Computed values

Pnma LaScO3(001) on Pm-3m BaSnO3(110) by r2SCAN+rVV10 with HSE06 band edges => valence band offset of LaScO3 with respect to BaSnO3 0.464 eV, conduction band offset of LaScO3 with respect to BaSnO3 3.72 eV
film of R-3m KNdS2(0001) on R-3 SbI3(0001) by r2SCAN+rVV10 with HSE06 band edges (remark: 4f levels left out) => valence band offset of KNdS2 with respect to SbI3 1.88 eV, conduction band offset of KNdS2 with respect to SbI3 2.77 eV
Pnma YF3(010) on Pnma GeSe(001) by r2SCAN+rVV10 with HSE06 band edges => valence band offset of YF3 with respect to GeSe -5.61 eV, conduction band offset of YF3 with respect to GeSe 3.37 eV
film of R-3m Cs2O(0001) on P63/mmc MoSe2(0001) by r2SCAN+rVV10 with HSE06 band edges => valence band offset of Cs2O with respect to MoSe2 0.518 eV, conduction band offset of Cs2O with respect to MoSe2 1.38 eV
film of I41/a NbO2(101) on Aea2 Si2CN4(100) by r2SCAN+rVV10 with HSE06 band edges => valence band offset of NbO2 with respect to Si2CN4 0.823 eV, conduction band offset of NbO2 with respect to Si2CN4 -3.43 eV
film of Fm-3m K2O(111) on P63/mmc MoSe2(0001) by r2SCAN+rVV10 with HSE06 band edges => valence band offset of K2O with respect to MoSe2 0.443 eV, conduction band offset of K2O with respect to MoSe2 2.26 eV
film of Fdd2 Sr3As4(110) on Fddd SrN6(001) by r2SCAN+rVV10 with HSE06 band edges => valence band offset of Sr3As4 with respect to SrN6 2.83 eV, conduction band offset of Sr3As4 with respect to SrN6 -0.954 eV
film of P42/nmc ZrO2(001) on P63mc CdSe(10-10), coincidence cell 2 by r2SCAN+rVV10 with HSE06 band edges => valence band offset of ZrO2 with respect to CdSe -2.63 eV, conduction band offset of ZrO2 with respect to CdSe 1.60 eV
film of P-1 HfZrO4(001) [baddeleyite (001)] on I23 Bi12GeO20(100) by r2SCAN+rVV10 with HSE06 band edges => valence band offset of HfZrO4 with respect to Bi12GeO20 -0.527 eV, conduction band offset of HfZrO4 with respect to Bi12GeO20 1.47 eV
film of F-43m ZnS(110) on C2/c SrGeO3(100) by r2SCAN+rVV10 with HSE06 band edges => valence band offset of ZnS with respect to SrGeO3 1.35 eV, conduction band offset of ZnS with respect to SrGeO3 -0.511 eV
film of Fm-3m SrS(100) on R-3m KSmS2(10-14) by r2SCAN+rVV10 with HSE06 band edges (remark: 4f levels left out) => valence band offset of SrS with respect to KSmS2 -0.0776 eV, conduction band offset of SrS with respect to KSmS2 0.248 eV
I-42d SiO2(101) on R-3c InF3(0001) by r2SCAN+rVV10 with HSE06 band edges => valence band offset of SiO2 with respect to InF3 2.40 eV, conduction band offset of SiO2 with respect to InF3 3.79 eV
film of P212121 KAs(001) on P-3m1 MgBr2(0001) by r2SCAN+rVV10 with HSE06 band edges => valence band offset of KAs with respect to MgBr2 5.45 eV, conduction band offset of KAs with respect to MgBr2 1.34 eV
I41/a CaZnF4(001) on R-3m Bi2Te2S(0001) by r2SCAN+rVV10 with HSE06 band edges => valence band offset of CaZnF4 with respect to Bi2Te2S -5.00 eV, conduction band offset of CaZnF4 with respect to Bi2Te2S 2.59 eV
film of I-43d Bi4Ge3O12(100) on P63mc CdSe(11-20) by r2SCAN+rVV10 with HSE06 band edges => valence band offset of Bi4Ge3O12 with respect to CdSe -1.78 eV, conduction band offset of Bi4Ge3O12 with respect to CdSe 1.34 eV
film of I4/mcm SrS2(001) on F-43m TmNiSb(100) by r2SCAN+rVV10 with HSE06 band edges (remark: 4f levels left out) => valence band offset of SrS2 with respect to TmNiSb 0.0334 eV, conduction band offset of SrS2 with respect to TmNiSb 2.03 eV